First-principles data

## Sn3GaAs5 (space group P222)
r2SCAN+rVV10 results
density: 5.60 g/cm3
decomposition energy (negative if stable): 19 meV/atom
cohesive energy Ec: 3.34 eV atom⁻¹

## MoV2O7 (space group P2_1/c)
r2SCAN+U+rVV10 results
density: 4.91 g/cm3
decomposition energy (negative if stable): 19 meV/atom

## AsTeS (space group P-1)
optB86b-vdW results
density: 4.80 g/cm3
total density of states (TDOS) at EF: 0.246 per eV per atom

## VTi2SiP5 (space group P3m1)
r2SCAN+rVV10 results
density: 3.66 g/cm3
decomposition energy (negative if stable): 154 meV/atom
cohesive energy Ec: 4.85 eV atom⁻¹
total density of states (TDOS) at EF: 0.42 per eV per atom

## GaBi2AgO5 (space group Pcca)
r2SCAN+rVV10 results
density: 8.35 g/cm3
decomposition energy (negative if stable): 152 meV/atom
cohesive energy Ec: 4.09 eV atom⁻¹

## Pd14CoScTh4 (space group C2/m)
DFT (r2SCAN) results
density: 11.82 g/cm3
decomposition energy (negative if stable): 42 meV/atom
cohesive energy Ec: 5.35 eV atom⁻¹
total density of states (TDOS) at EF: 0.17 per eV per atom

## HfNiYN3 (space group C2/m)
DFT (r2SCAN) results
density: 8.90 g/cm3
decomposition energy (negative if stable): 22 meV/atom
cohesive energy Ec: 6.29 eV atom⁻¹
total density of states (TDOS) at EF: 0.11 per eV per atom

## RuBiAgO4 (space group Pnma)
r2SCAN+rVV10 results
density: 8.81 g/cm3
decomposition energy (negative if stable): 90 meV/atom
cohesive energy Ec: 4.39 eV atom⁻¹